Calculated properties

crystal, case, theory, remark, result
polar o-phase (Pca21) HfO2 (100) film with 6 layers of metal ions and vacuum on both sides, "polar axis along c, 1×2 supercell, clean surfaces, 2 Al substituting for Hf in the outermost cation layer, 1 O vacancy, both per 51 Å² supercell", one-shot HSE06 on r²SCAN+rVV10 orbitals and geometries, not checked against measurements; the doped film is only metastable, solution energy (taking up corundum and giving off monoclinic HfO2) -0.059 eV per Al
polar o-phase (Pca21) ZrO2 (001) film with 6 layers of metal ions and vacuum on both sides, "polar axis c, each 1 by 2 cell of 53 Å² takes up 2 OH⁻ on the positive face and as many H⁺ on the negative, and has 1 O vacancy plus mid-film doping with 2 Al for Zr", r²SCAN on r²SCAN+rVV10 geometries, not checked against measurements; the doped film is only metastable, solution energy (taking up corundum and giving off monoclinic ZrO2) 0.985 eV per Al